crystal & symmetry & system & theory & remark & result \\
\hline
fifth transition state in the aqueous cleavage of the Si-N bond of Si(OSiH3)2(NH2)-NHSiH3 (a cluster model of silicon oxynitride) by F⁻ & - & 3 further explicit waters, etchant at 1 mol/L, associative path; at this point: H transfer & ωB97M-V/SMD//B3LYP-D4 & - & Wiberg index of the scissile Si–N bond to the leaving group 0.39; IAO charge on the central Si atom 1.80 e; charge of the departing N atom in the intrinsic atomic orbital basis -0.93 e \\
InGaZnO$_{4}$ in the amorphous state & - & O atom (neighbours Ga at 1.80 Å (which has 4 O), Zn at 1.93 Å (4 O), In at 2.09 Å (5 O)), defect-free melt-quenched model 1, after rearrangement to a lower-energy configuration, 1 eV broadening, energies calibrated against the measured peak of ZnO & LAK with a full core hole on r2SCAN geometries & not checked against measurements; a learned potential made the glass & absolute height of the 1st of 3 peaks in the oxygen K-edge absorption spectrum 0.85 Mb; oxygen K-edge photoabsorption cross section at peak 2 of 3 0.97 Mb; O K-edge absorption cross section at the 3rd of 3 peaks 0.38 Mb \\
iPrOH adsorbed on bare Ir(111) & - & coverage 0.98 × 10¹⁴ cm⁻², molecular state & r2SCAN+rVV10 & - & shortest O-Ir bond length between adsorbate and surface 2.23 Å; largest C-O bond length change upon adsorption 0.037 Å; largest O-H bond length change upon adsorption 0.010 Å \\
amorphous Si3N4 with 4.3 F and 4.3 NH per nm² & - & reaction N-H* + MoF6 → N-MoF5* + HF, 1.16 nm² cell & r2SCAN+rVV10 & this method missed its lab check on barriers; its edge-sharing tetrahedra may be unusually reactive; one patch of a glass that a learned potential made; the slab has a lower form & transition-state energy relative to the adsorbed state 1.04 eV; transition-state energy relative to the separated reactants 0.41 eV \\
Ga$_{2}$O$_{3}$ in the amorphous state & - & Ga atom (bonded to 5 O at 1.82 to 2.10 Å), undefected host, quenched structure no. 2 & LAK on r2SCAN geometries & such values missed their lab check; a learned potential made the glass & ⁷¹Ga C_Q 15.1 MHz \\
a shorted capacitor of tetragonal (P4mm) KNbO3 (001) between Ir-ended IrAl(001) electrodes & - & 17 cation planes thick, ending in NbO2, CsCl-type IrAl strained to fit the film, abrupt single-domain model & PBEsol with a finer k-mesh on r2SCAN+rVV10 geometries & the same calculation in HSE06 missed its lab check; the electrode is strained by up to 6.1%; sensitive to the k-mesh; carriers spilled into the film in r2SCAN+rVV10, so barriers and fields reflect a pinned band edge, not the interface & electron Schottky barrier height with polarization pointing away from the interface 0.07 eV; n-type SBH (polarization into the interface) -0.39 eV; depth of the valence-band maximum below the electrode Fermi level (P away from the interface) 1.48 eV; Φ$_{p}$ (P pointing toward the interface) 1.94 eV \\
alpha-quartz GeO2 & P3121 & vacancy of Ge next to interstitial H, in its lowest form at each charge & DFT-HSE06 & not checked against measurements & relaxation volume in charge state -1 with the Fermi level at the valence band maximum -12.9 Å^3; relaxation volume of the defect with charge -1, electron chemical potential at the CBM -21.8 Å^3; change in formation energy per unit tensile biaxial strain in the (001) plane for charge state -1 with the Fermi level at the valence band maximum 95 meV/%; dE_f/dε for uniaxial stress ∥ [100] (ε > 0 in tension, q = -1, E$_{F}$ = E$_{VBM}$, min. over orientations) -22 meV/%; maximum strain derivative of the defect formation energy over orientations, uniaxial tension along [100], charge state -1, Fermi level at the VBM 117 meV/% \\
single gas-phase pair of neutral Ar and Zr atoms & - & lowest state found, referenced to the free atoms & scalar-relativistic ωB97M-V & not checked against measurements & interaction energy at a separation of 0.25 Å 7845.3 eV; interaction energy at a separation of 0.3 Å 5155.4 eV; interaction energy at a separation of 0.35 Å 3596.4 eV; interaction energy at a separation of 0.4 Å 2546.7 eV; interaction energy at a separation of 0.45 Å 1809.6 eV; interaction energy at a separation of 0.5 Å 1324.2 eV \\